DFT results

When a rhombohedral Hf2CH(10-10) slab (R-3m) (3.8 Å film) is calculated with PBEsol, the E_vac − E_F is 3.98 eV.